DFT results

Within LDA, a neutral Ta vacancy (VTa) (14-fold site) in a sheet of Ta2Se (periodic cell with 54 atoms) is found to have a density of states within about 0.4 eV of the Fermi level of 0.598 states/eV per atom.